Calculated properties

With hybrid DFT (HSE06), we obtain for Co on Ge's site in cristobalite-like GeSe2 (space group I-42d) (remark: this method missed its lab check on levels) a zero-phonon line (ZPL) for electron capture at q = -1 of 1.36 eV, a relaxation energy for electron capture in charge state -1 of 0.25 eV, an average phonon energy ⟨ħω⟩ for electron trapping at a defect of charge -1 of 27 meV, a lower bound on the Huang–Rhys factor S for electron capture in charge state -1 of 9.3, a classical CC-diagram barrier to nonradiative electron trapping by a defect of charge -1 of 1.22 eV and a peak photon energy emitted if electron capture by the -1 charge state is radiative of 1.11 eV.
Calculations on a S atom occupying an O lattice site adjacent to a F atom occupying an O lattice site (SO–FO) in m-hafnium oxide (charge 0, spin 1/2, on the O site with 3 Hf at a mean 2.08 Å and the O site with 3 Hf at a mean 2.08 Å, about C1 symmetry, nucleus: Hf with 7 O at 2.05 to 2.26 Å, 3.17 Å from the atom with the most spin) with PBEsol on HSE06 geometries (remark: this charge is never the stable one) yield an integrated spin magnetization in the atom's Voronoi volume of 0.130 electrons.
With DFT (r2SCAN), we obtain for an O atom (neighbours Zn at 1.95 Å (which has 4 O), Ga at 2.02 Å (4 O), Zn at 2.05 Å (4 O), Zn at 2.12 Å (4 O); 3.97 Å from the defect) at an O vacancy (charge +2; the missing O was bonded to 3 Ga; nearest metals Ga at 2.5 Å, Ga at 3.3 Å, Zn at 3.3 Å, Zn at 3.4 Å and Ga at 3.5 Å) in amorphous GaZnO_x (Ga/Zn = 2/1) (remark: such values missed their lab check; a learned potential made the glass; includes a lasting rearrangement of the glass) a ¹⁷O NMR quadrupolar coupling parameter C_Q of -3.96 MHz and an electric field gradient asymmetry parameter of 0.44.
With PBEsol + harmonic transition-state theory on rescaled r²SCAN geometries and vibrations, we obtain for migration of the F interstitial in tantalum hemicarbide (space group P-3m1, No. 164) (in the slowest direction, along [001]) (remark: not checked against measurements; one saddle of the network is mostly a move of host atoms, with an assumed prefactor) a log10 diffusivity (m²/s, T = 100 °C) of -75.4, a log10 diffusivity (m²/s, T = 400 °C) of -44.1, a log10 diffusivity (m²/s, T = 800 °C) of -29.6, a diffusion Ea (local Arrhenius slope, 400 °C) of 5.20 eV and a base-10 logarithm of the Arrhenius prefactor for diffusion in m²/s at 400 °C of -5.1.
Calculations on the gas-phase dissociation MnCp(CO)(PF3)⁻ → Mn(CO)(PF3) + Cp⁻ with ωB97M-V//ωB97X-D3(BJ) (remark: not checked against measurements) yield a reaction energy for dissociation at 0 K of 3.65 eV.
With HSE06-D3(BJ) on r²SCAN+rVV10 geometries, we obtain for a parallel bilayer of MgCl2 midway between AbC AbC and AbC BcA stacking (sites lettered from the bottom, anions in capitals) (remark: not checked against measurements; sensitive to the layer spacing, which this method didn't relax) a total energy relative to the AbC AbC-stacked bilayer of 10.80 meV per unit cell.
With hybrid DFT (HSE06), we obtain for V_Ge near the SiO2/Si0.75Ge0.25(001) interface with Si0.75Ge0.25 coherently strained to Si (2.1 Å into the Si0.75Ge0.25 from interface 1, at a site bonded to 1 Ge + 3 Si, Fermi level at the VBM of Si0.75Ge0.25, against Ge) (remark: one site in one model; the defect moves or rebonds away from this site; includes a wider rearrangement of the stack; its rebonding leaves an atom further out short of a bond; not checked against measurements) an E^f (q = +1) of 2.14 eV and an E^f (q = -1) of 2.40 eV.
Calculations on the band of the O-H stretch of weakly hydrogen-bonded OH bonded to Ga and In (one mode per cell) at the reacting site before the step O-H* + O-Si(SiCl3)Cl2* → (O)2Si(SiCl3)Cl* + HCl (earlier: Si2Cl6 binds at O-H and loses Cl as HCl; SiCl3 = trichlorosilyl) on amorphous InGaZnO4 surface with 6.9 OH groups per nm² (1.2 nm² cell) with DFT (PBEsol) (remark: not checked against measurements; one small patch, and a learned potential made the glass) yield an integrated IR absorption intensity per cell, polarised along the surface normal of 42 km/mol.
With LAK on r²SCAN geometries, we obtain for an O atom (bonded to 3 Ga at 1.87 to 2.10 Å) in a-Ga2O3 (defect-free, quenched sample 6) (remark: such values missed their lab check; a learned potential made the glass) a ¹⁷O NMR quadrupolar coupling parameter C_Q of 3.94 MHz.
Calculations on Ti solute at the Σ5 (210)[001] STGB in bcc W (1.11 solute atoms per nm²) with DFT (r2SCAN) (remark: this method missed its lab check) yield a min. E_seg, E(most stable segregation site) − E(most stable site in bulk W) of -0.09 eV.
Calculations on an In atom (bonded to 5 O; 2.55 Å from the defect) (the lower in coupling of 2 such) at interstitial H (charge +1; as a hydroxyl; nearest metals In at 2.5 Å, In at 2.6 Å, In at 2.6 Å, In at 2.7 Å and In at 3.2 Å) in In-Ga-Zn oxide (amorphous, 10:1:1 metal atomic ratio) with LAK on r²SCAN geometries (remark: such values missed their lab check, which had only other elements; a learned potential made the glass) yield a ¹¹⁵In quadrupolar coupling constant C_Q of -277 MHz.
With hybrid DFT (HSE06), we obtain for a silicon vacancy close to the interface between an Al2O3 overlayer and 4H-SiC(0001) (0.8 Å into the 4H-SiC from interface 1, the Si face, (0001), of 4H-SiC against Al2O3, at a site bonded to 3 C + 1 O, Fermi level at the VBM of 4H-SiC, against Si) (remark: one site in one model; the defect moves or rebonds away from this site; not checked against measurements) an E^f (q = +2) of 3.90 eV and an E^f (q = +1) of 5.84 eV.